Simulation summary

compound, space group, case, functional, remark, result
4H-SiC, -, "magnesium–boron defect pair (Mg_Si–B_C), in the hh configuration (C on h, Si on h), M = 0 μB (q = +3) and 1 μB (q = +2), metastable structure at q = +2", DD-r2SCAN, it has rearranged away from the named sites; the same atoms are lower as another defect; one charge is never the lowest (negative U); such values missed their lab check, vertical photoluminescence energy for electron capture at charge +3 1.57 eV; vertical photoionisation energy for hole release from charge state +3 1.93 eV
HfZrO4, "Pc, No. 7", "sulfur at the oxygen position, O site, CN = 2 Hf + 1 Zr, ⟨d⟩ = 2.11 Å, M = 0 μB (q = +4) and 1 μB (q = +3), metastable geometry for q = +4", HISS, it has rearranged away from the named sites; one charge is never the lowest (negative U); such values missed their lab check, vertical photoluminescence energy for electron capture at charge +4 2.09 eV; vertical absorption energy for exciting an electron from the defect at charge +3 to the conduction band 6.47 eV
monoclinic Ga2O3, -, "vacancy–zirconium defect pair (V_O–Zr_Ga), on a 6-coordinated Ga (⟨Ga–O⟩ = 2.00 Å) and a 4-coordinated O (⟨O–Ga⟩ = 2.01 Å), M = 1 μB (q = +2) and 0 μB (q = +1), metastable structure at q = +2, +1", DD-r2SCAN, one charge is never the lowest (negative U); the pair isn't bound at some charges; the host also self-traps holes; such values missed their lab check, "photon energy of vertical emission on hole capture at charge +1, if radiative 1.83 eV; vertical photoionisation energy for hole release from charge state +2 4.40 eV"
wurtzite GaN, -, "vacancy–iron defect pair (V_N–Fe_Ga), net magnetization 5 μB (q = +1), 4 μB (q = 0)", HSE06, such energies were too low in their lab check, "vertical photoluminescence energy for electron capture at charge +1 1.16 eV; vertical absorption energy for exciting an electron from the defect at charge 0 to the conduction band 2.20 eV; photon energy of vertical emission on hole capture at charge 0, if radiative 1.01 eV; vertical photoionisation energy for hole release from charge state +1 2.06 eV"
monoclinic ZrO2, "P21/c, No. 14", "selenium at the oxygen position, O sublattice position coordinated by 3 Zr atoms, mean separation 2.09 Å, total spin magnetization 0 μB (charge state +4), 1 μB (charge state +3), metastable state of the +4 defect", DD-r2SCAN, it has rearranged away from the named sites; one charge is never the lowest (negative U); such values missed their lab check, vertical photoluminescence energy for electron capture at charge +4 1.95 eV; vertical absorption energy for exciting an electron from the defect at charge +3 to the conduction band 5.74 eV
low quartz (SiO2), -, "arsenic–aluminum defect pair (As_Si–Al_Si), net magnetization 1 μB (q = -1), 0 μB (q = -2)", HISS, one charge is never the lowest (negative U); the pair isn't bound at some charges; such values missed their lab check, "vertical photoluminescence energy for electron capture at charge -1 0.77 eV; vertical absorption energy for exciting an electron from the defect at charge -2 to the conduction band 4.55 eV; photon energy of vertical emission on hole capture at charge -2, if radiative 4.42 eV; vertical photoionisation energy for hole release from charge state -1 8.20 eV"